DFT results

In6AlP5Sb2 (space group R3m), -2.4% biaxial strain in the (0001) plane | MS-B86bl | energy relative to the unstrained cell 12.76 meV/atom | mean in-plane stress, positive in tension -3.072 GPa
HfAg (space group P4/nmm, No. 129) | vdW-DF2 | elastic Debye temperature 225.0 K
C6FI2N3O6 (space group C2, No. 5) | N12 | hole mass (harmonic mean over directions) 4.258 m_e
FePtPdMn (space group I-4m2, No. 119) | SevenNet-l3i5 (machine-learned potential) (remark: not the ground state) | formation energy -0.2 eV/atom
CsRb2MnO4 (space group I-4) | evGW0@r2SCAN | theoretical band gap 3.1 eV
CsPb2F5 (space group I4/mmm, No. 139) | HSE06 | theoretical band gap 4.8 eV
Au3Al (space group Immm, No. 71) | optB86b-vdW | volume 17 Å³/atom
MoCl6 (space group P-31m, No. 162), under 2 GPa | GW (G₀W₀@r2SCAN) | theoretical band gap 2.1 eV
ordered Mg0.25Cd0.75Te0.25Se0.75 (space group Cm, No. 8) | PBE0 | theoretical smallest direct gap 2.329 eV
MgCdPt3Si (space group R3m, No. 160) | PET-OMAD-S (machine-learned potential) | elastic constant C44 47.36 GPa | Poisson's ratio (Hill average) 0.323 | longitudinal speed of sound in a polycrystal 4.435 km/s | transverse speed of sound in a polycrystal 2.266 km/s | elastic Debye temperature 299.4 K
ZrNbCN (space group Pmma, No. 51), -0.5% (001) biaxial strain | r2SCAN | density of states within about 0.2 eV of the Fermi level 0.205 states/eV per atom | energy relative to the unstrained cell 1.243 meV/atom | mean in-plane stress, positive in tension -3.250 GPa
Sb2Se2Te (space group R-3m), -2% uniaxial strain along [11-20] | HSE06+D3 | theoretical band gap 0.8 eV
aluminum tetraoxycarbide (Al4CO4) (space group Cmc2_1, No. 36), +2% (001) biaxial strain | PBEsol | electron effective mass 0.37 m_e
C2H6N10O2 (space group P-1), +1% biaxial strain in the (001) plane | HSE06+D3 | theoretical smallest direct gap 4.743 eV | energy relative to the unstrained cell 0.057 meV/atom | mean in-plane stress, positive in tension 0.544 GPa
Ti3Se4Te2 (space group C2/m) | HSE06+D3(BJ) | theoretical band gap 0.0 eV
Mn2SnAl (space group P4/mmm, No. 123) | MACE-MPA-0 (machine-learned potential) | formation energy 0.0 eV/atom
SbSe2 (space group C2/m, No. 12), at the lattice parameters of AsSe2 | r2SCAN+D3(BJ) (remark: doubtful: the cell's symmetry or starting geometry may have kept it from a lower structure) | hole mass (harmonic mean over directions) 0.264 m_e
CuBS2 (space group I-42d, No. 122), shear strain of +2.25% between the [110] and [001] directions | HSE06 | mean distance to the nearest neighbour 2.020 Å | shortest distance from S to its first shell of neighbours 1.928 Å | longest distance from S to its first shell of neighbours 1.948 Å
Zr4BN3 (space group Pm-3m, No. 221), under 2 GPa | HSE06 | theoretical band gap 0.0 eV
Mg3TiRh4 (space group P4/mmm, No. 123), uniaxial strain ∥ [001]: +1.2% | r2SCAN | density of states within about 0.2 eV of the Fermi level 0.363 states/eV per atom | uniaxial stress, positive in tension 1.781 GPa
Ni3Ag6In2 (space group C2/m) | PBEsol | bulk modulus 132 GPa
ScTaBi (space group I4/mmm, No. 139) | optPBE-vdW | density of states within about 0.2 eV of the Fermi level 0.714 states/eV per atom
MnFe2MgN (space group P4/mmm, No. 123), +2% (001) biaxial strain, out-of-plane dimension fixed | r2SCAN (remark: doubtful: it relaxed to a cell whose proportions differ from the given one's by over 8%) | theoretical band gap 0.0 eV
MgGaAlSe2TeS (space group P1, No. 1), P1 ordered phase, 100% dissimilar pairs | HSE06 | lattice constant a 5.803 Å | lattice constant b 5.885 Å | lattice constant c 6.687 Å | density 3.931 g/cm³ | mean distance to the nearest neighbour 2.386 Å